First-principles data

| Formula | System | Functional | Remark | Result |
|---|---|---|---|---|
| bilayer of GaSe-type GaInTe2 (Te-In-Ga-Te from the bottom) on GaSe-type GaInTe2 (Te-Ga-In-Te from the bottom) in AbbA BccB stacking | stacking listed bottom to top, anions in uppercase | LDA | not checked against measurements | VBM relative to the vacuum level above -5.065 eV; E_CBM − E_vac (top side) -4.223 eV |
| antiparallel bilayer of Bi2SeTe2 in AbCaB CbAcB stacking | stacking listed bottom to top, anions in uppercase | LDA | not checked against measurements | VBM relative to the vacuum level above -5.233 eV; E_CBM − E_vac (top side) -4.757 eV |
| ML HfSe₂/ML In₂Te₃ vdW heterostructure (In₂Te₃ in the polar α-In₂Se₃ phase) | 2×2 on √3×√3 R30°, polar layer lattice-matched by strain and polarized away from HfSe₂, contact on its octahedral side | rev-vdW-DF2 with spin-orbit coupling | not checked against measurements | VBM vs. top-side vacuum level at Γ (supercell, folded BZ) -5.490 eV; VBM weight on layer 1 from the bottom 1 %; VBM weight on layer 2 from the bottom 99 %; CBM at Γ of the folded supercell Brillouin zone, referenced to the top vacuum level -5.197 eV; projected weight of the lowest-energy conduction band state on layer 1 from the bottom 2 %; projected weight of the lowest-energy conduction band state on layer 2 from the bottom 98 % |
| bilayer of PtSSe (Se-Pt-S from the bottom) on H-MoTe2 in AbA BcA stacking | site order bottom to top, uppercase = anion, coherently strained layers | rev-vdW-DF2 | not checked against measurements | VBM relative to the vacuum level above -6.089 eV; E_CBM − E_vac (top side) -5.084 eV |
| AbC AcB-stacked antiparallel heterobilayer of CdI₂-type ZnCl₂ (top) and PtS₂ (bottom) | site order bottom to top, uppercase = anion, coherently strained layers | rev-vdW-DF2 | not checked against measurements | VBM relative to the vacuum level above -6.323 eV; E_CBM − E_vac (top side) -4.591 eV |
| parallel CdI₂-type ZnCl₂-on-HfS₂ bilayer, AbC BcA stacked | site order bottom to top, uppercase = anion, coherently strained layers | LDA | not checked against measurements | VBM relative to the vacuum level above -6.234 eV; E_CBM − E_vac (top side) -5.435 eV |
| double-layer WSi₂N₄ with no interlayer rotation and AbBcBbA BcCaCcB stacking order | biaxial strain of -4%, stacking sequence read from the bottom up, capital letters denote anions | r2SCAN+rVV10 | not checked against measurements | valence band edge E_v(K) relative to the vacuum above the top surface -5.665 eV; VBM weight on layer 1 from the bottom 100 %; VBM weight on layer 2 from the bottom 0.00 %; CB edge position (M point) vs. top vacuum level -2.692 eV; projected weight of the lowest-energy conduction band state on layer 1 from the bottom 10 %; projected weight of the lowest-energy conduction band state on layer 2 from the bottom 90 % |
| a bilayer of WSiGeN4 (N-Ge-N-W-N-Si-N from the bottom) on MoSi2N4 in AbBcBbA CbBaBbC stacking | sites lettered from the bottom, anions in capitals, strained to a common lattice | r2SCAN+rVV10 | not checked against measurements | VB edge position at Γ relative to E_vac on the upper side -4.833 eV; VBM weight on layer 1 from the bottom 96 %; VBM weight on layer 2 from the bottom 4 %; conduction band edge at K with respect to the vacuum level above the slab -3.143 eV; projected weight of the lowest-energy conduction band state on layer 1 from the bottom 100 %; projected weight of the lowest-energy conduction band state on layer 2 from the bottom 0.00 % |